Simulation summary

[ωB97M-V//ωB97X-D3(BJ)] gas-phase fragmentation [Mo(CO)2(NO)]⁺ → [Mo(CO)2]⁺ + NO (remark: not checked against measurements; unsure, as CCSD(T) disagrees): dissociation energy at 0 K = 2.52 eV
[ωB97M-V//ωB97X-D3(BJ)] H loss from MgH(NH2)⁺ to give Mg(NH2)⁺ in the gas phase (remark: not checked against measurements): dissociation energy at 0 K = 1.51 eV
[ωB97M-V//ωB97X-D3(BJ)] gas-phase dissociation CoCl2(tmeda)⁻ → CoCl2⁻ + tmeda, tmeda: tetramethylethylenediamine (remark: not checked against measurements): dissociation energy at 0 K = 0.34 eV
[ωB97M-V//ωB97X-D3(BJ)] the gas-phase dissociation TiF(NMe2)⁺ → Ti(NMe2) + F⁺ (remark: not checked against measurements; a ground state's spin is unsure): dissociation energy at 0 K = 17.44 eV
[ωB97M-V//ωB97X-D3(BJ)] gas-phase dissociation CaMe2⁺ → CaMe + CH3⁺ (remark: not checked against measurements): dissociation energy at 0 K = 4.89 eV
[ωB97M-V//ωB97X-D3(BJ)] the gas-phase dissociation InCl2(NHtBu)⁻ → InCl(NHtBu)⁻ + Cl (remark: not checked against measurements): dissociation energy at 0 K = 3.04 eV
[ωB97M-V//ωB97X-D3(BJ)] gas-phase dissociation MoCl(PMe3)2⁺ → MoCl(PMe3) + PMe3⁺ (remark: not checked against measurements): dissociation energy at 0 K = 3.57 eV
[ωB97M-V//ωB97X-D3(BJ)] anion dissociation (Al(CF3)Cl2⁻ → Al(CF3)Cl + Cl⁻, gas phase) (remark: not checked against measurements): dissociation energy at 0 K = 2.98 eV
[ωB97M-V//ωB97X-D3(BJ)] the gas-phase dissociation InCl2(OH2)⁺ → InCl2 + H2O⁺ (remark: not checked against measurements): dissociation energy at 0 K = 5.87 eV
[ωB97M-V//ωB97X-D3(BJ)] the gas-phase dissociation RhOBr2⁺ → RhOBr⁺ + Br (remark: not checked against measurements; a ground state's spin is unsure): dissociation energy at 0 K = 1.80 eV
[ωB97M-V//ωB97X-D3(BJ)] the gas-phase dissociation IrF3(NH2)⁺ → IrF3 + NH2⁺ (remark: not checked against measurements; a ground state's spin is unsure; spin-contaminated): dissociation energy at 0 K = 3.80 eV
[ωB97M-V//ωB97X-D3(BJ)] gas-phase dissociation TiEtCl⁺ → TiEt + Cl⁺ (remark: not checked against measurements): dissociation energy at 0 K = 11.24 eV
[ωB97M-V//ωB97X-D3(BJ)] the gas-phase dissociation CoOI2⁻ → CoI2⁻ + O (remark: not checked against measurements; unsure, as CCSD(T) disagrees): dissociation energy at 0 K = 3.33 eV
[ωB97M-V//ωB97X-D3(BJ)] the gas-phase dissociation CuO2⁺ (rearranged) → CuO⁺ + O (remark: not checked against measurements; the double hybrid and the other functionals disagree): dissociation energy at 0 K = 1.57 eV
[ωB97M-V//ωB97X-D3(BJ)] Y(OH)3⁻(g) → Y(OH)2⁻(g) + OH(g) (remark: not checked against measurements; a structure keeps a stray imaginary mode): dissociation energy at 0 K = 4.81 eV
[ωB97M-V//ωB97X-D3(BJ)] gas-phase fragmentation [BCl2(OH2)]⁺ → [BCl2]⁺ + H2O (remark: not checked against measurements): dissociation energy at 0 K = 1.99 eV